DFT results

crystal	case	method	remark	activation energy (Ea) relative to the adsorbed reactant state [eV]	reverse activation energy relative to the separately adsorbed products [eV]	transition-state energy relative to the gas-phase reactant [eV]
surface reaction CH3OH* → CH3* + OH* on the (0001) facet of Ru precovered with 2.5 acac nm⁻²	1.59 nm² cell, acac: acetylacetonate	rev-vdW-DF2	this method missed its lab check on clean surfaces' barriers; the barrier may be too high, as the path starts above the reactants' lowest state; the barrier may be too low, as DFT didn't follow the whole path	1.74	2.73	0.90